First-principles data

Formula	Case	Functional	Remark	Result
F substituting for one Si atom at a depth of 4.6 Å in Si/Ti-terminated C54-TiSi$_2$(131)	axes chosen so that a < b < c	rev-vdW-DF2	this method missed its lab check on pure metals	F-for-Si substitutional energy with μ(F) = E(HF, gas) − ½E(H$_2$, gas) and μ(Si) = E(solid Si) per atom 1.89 eV
Ni in place of one Si atom 4.4 Å below the Si-terminated tetragonal MoSi2(112) surface	-	BEEF-vdW on rescaled rev-vdW-DF2 geometries	the same calculation in rev-vdW-DF2 missed its lab check on pure metals	E$_{sub}$ (Ni replacing Si, vs. solid Si and FM solid Ni) 1.75 eV
substitutional Sn impurity at a lattice site 4.2 Å beneath the (0001) surface of Ru	-	BEEF-vdW on rescaled rev-vdW-DF2 geometries	the same calculation in rev-vdW-DF2 missed its lab check on pure metals	substitutional defect formation energy with chemical potentials from solid α-Sn and solid Ru 0.71 eV
stepped Ir(211) with one Ir atom at a depth of 2.2 Å replaced by O	O does not stay on-site when relaxed	RPBE on rescaled rev-vdW-DF2 geometries	the same calculation in rev-vdW-DF2 missed its lab check on pure metals; metastable, as the impurity lies over 1 eV lower away from the site	substitutional formation energy E$_f$ (μ_O from gaseous H$_2$O minus H$_2$, μ_Ir from bulk solid Ir) 3.81 eV; E$_{seg}$ (vs. equivalent site 4.6 Å deep, negative when this site is preferred) -0.59 eV
Ni/Si-terminated NiSi(111) with one Ni atom 0.5 Å below the surface replaced by O	lattice constants ordered b < a < c, oxygen displaced from the site upon relaxation	RPBE on rescaled rev-vdW-DF2 geometries	the same calculation in rev-vdW-DF2 missed its lab check on pure metals	ΔE$_{subst}$ with H$_2$O(g) → O + H$_2$(g) as the O source and ferromagnetic Ni(s) as the Ni sink 0.54 eV
Cu in place of one Mo atom 2.3 Å below the stepped Mo(321) surface	-	r2SCAN+rVV10 on rescaled rev-vdW-DF2 geometries	the same calculation in rev-vdW-DF2 missed its lab check on pure metals	formation energy of substitutional Cu on the Mo site (referenced to the elemental solids) 1.32 eV; E$_{seg}$ (vs. equivalent site 4.0 Å deep, negative when this site is preferred) 0.14 eV